When ZrSnSSe<sub>3</sub> (space group P3m1) (under 1.5 GPa pressure) is calculated with DFT (LDA), the computed bandgap energy is 0.27 eV.

We ran hybrid DFT (HSE06) on BaPb<sub>2</sub>O<sub>3</sub> (space group Imma) and found that its computed bandgap energy is 2.21 eV.

When TaAu2Ga (space group Cmmm) is calculated with DFT (r2SCAN), the computed bandgap energy is 0.00 eV.

When IrSi2 (space group Cmce) is calculated with rVV10, the computed bandgap energy is 0.00 eV.

When GaRhF<sub>6</sub> (space group R-3) is calculated with hybrid DFT (HSE06), the computed bandgap energy is 3.96 eV.

When ScZrN (space group P-6m2) (-0.75% isotropic strain within the (11-20) plane) is calculated with hybrid DFT (HSE06), the computed bandgap energy is 0.00 eV.

We ran evGW0@r2SCAN on CsK<sub>4</sub>CuO<sub>2</sub>S (space group P4/mmm) and found that its computed bandgap energy is 2.89 eV.

When Pb<sub>6</sub>CdSTe<sub>6</sub> (space group R3m) is calculated with DFT (r2SCAN), the computed bandgap energy is 0.82 eV.

We ran DD-RSH-CAM on Ca<sub>3</sub>PbS<sub>4</sub> (space group P4/mmm) (under 8 GPa pressure) and found that its computed bandgap energy is 1.43 eV.

When VSeTe (space group C2/m) is calculated with DFT-PBEsol, the computed bandgap energy is 0.00 eV.

We ran hybrid DFT (HSE06) on Bi3Sb2Se (space group P-3m1) and found that its computed bandgap energy is 0.00 eV.

We ran hybrid DFT (HSE06) on TiIrCu (space group Cmcm) (under 2.5 GPa pressure) and found that its computed bandgap energy is 0.00 eV.

When MnFeB<sub>2</sub> (space group Amm2) (+4.5% biaxial (001) strain at constant perpendicular cell length) is calculated with DFT (r2SCAN), the computed bandgap energy is 0.00 eV.

We ran DFT (r2SCAN) on CdIn<sub>2</sub>GeO<sub>6</sub> (space group R-3) and found that its computed bandgap energy is 1.54 eV.

We ran DFT (LDA) on PtSe<sub>2</sub> (space group Fd-3m) (in the unit cell of PtS<sub>2</sub>) and found that its computed bandgap energy is 0.00 eV. Measurements on PtSe2 (1T, P-3m1) find a band gap of 0.62 eV (film, bilayer, scanning tunneling spectroscopy).

When Mn5Fe (space group P-62m) is calculated with hybrid DFT (HSE06), the computed bandgap energy is 0.00 eV.

When GeSn<sub>3</sub>O<sub>8</sub> (space group C2/m) (in the unit cell of HfSn<sub>3</sub>O<sub>8</sub>) is calculated with HSEsol, the computed bandgap energy is 1.86 eV.

When In<sub>3</sub>NAsSb (space group P3m1) (under uniaxial strain of -1% in the [1-100] direction) is calculated with MS2, the computed bandgap energy is 0.00 eV.

When AgCuGa2 (space group I-4m2) is calculated with HISS+SOC, the computed bandgap energy is 0.00 eV.

We ran hybrid DFT (HSE06) on ZrIrAuIn (space group F-43m) and found that its computed bandgap energy is 0.00 eV.

We ran hybrid DFT (HSE06) on MgAl2SeS3 (space group Cm) and found that its computed bandgap energy is 3.53 eV.

When In<sub>3</sub>GaBNP<sub>4</sub> (space group Cm) is calculated with hybrid DFT (HSE06), the computed bandgap energy is 0.71 eV.

We ran DFT (r2SCAN) on Ni<sub>2</sub>Ag<sub>3</sub> (space group R-3m) (in the unit cell of Pt<sub>2</sub>Ag<sub>3</sub>) and found that its computed bandgap energy is 0.00 eV.

When Cs<sub>2</sub>CaI<sub>4</sub> (space group I4/mmm) (-0.8% isotropic strain within the (001) plane) is calculated with hybrid DFT (HSE06), the computed bandgap energy is 4.82 eV.